Computed values

According to HSE06 ΔSCF on r2SCAN+rVV10 geometries, a surface In atom (bonded to 6 O; 0.8 Å below the surface's top heavy atom) of bare (111) surface of cubic bixbyite In$_{2}$O$_{3}$ (remark: its calibration, in a metal, may not carry over) has an E$_{B}$(In 3d5/2) (E$_{vac}$ = 0, calibrated to one experimental line) of 448.84 eV. At the PBEsol ΔSCF on r2SCAN+rVV10 geometries level, a surface In atom (bonded to 4 O; 4.2 Å below the adsorbate-free surface's top heavy atom) beside reacted F2 (split into F (on Ga and Zn) and F (on Zn)) on bare amorphous InGaZnO4 (coverage 0.86 per nm²) (remark: its lab check passed, but had no case like this; one small patch, and a learned potential made the glass; its calibration, in a metal, may not carry over; other products may be lower) shows an In 3d5/2 binding energy (referenced to the vacuum level of the adsorbate-free surface, calibrated to one measured line) of 450.42 eV. At the r2SCAN ΔSCF on r2SCAN+rVV10 geometries level, an In atom (bonded to 3 Cl, and to O of the surface) of intact adsorbed InCl3 on silanol-terminated SiO$_{2}$ (α-cristobalite, (101) face) with 4.9 single ≡Si–OH sites per nm² (adsorption density 0.61 nm⁻²) (remark: its lab check passed, but had no case like this; its calibration, in a metal, may not carry over) shows an In 3d5/2 binding energy (referenced to the vacuum level of the adsorbate-free surface, calibrated to one measured line) of 451.85 eV. According to HSE06 ΔSCF on r2SCAN+rVV10 geometries, a surface In atom (bonded to 3 P, and to Cl of the adsorbate; 0.2 Å below the adsorbate-free surface's top heavy atom) beside reacted Cl2 (split into Cl (on In) and Cl (on P)) on clean (110) surface of InP (adsorption density 0.68 nm⁻²) (remark: its lab check passed, but had no case like this; its calibration, in a metal, may not carry over; other products may be lower) has an In 3d5/2 binding energy (referenced to the vacuum level of the adsorbate-free surface, calibrated to one measured line) of 449.19 eV.